crystal, symmetry, theory, CIE L*, a* value, CIE b*, CIELAB chroma C*
Ca2Ni3Ga4, Fmmm, r2SCAN, 83, 0.00, 8, 8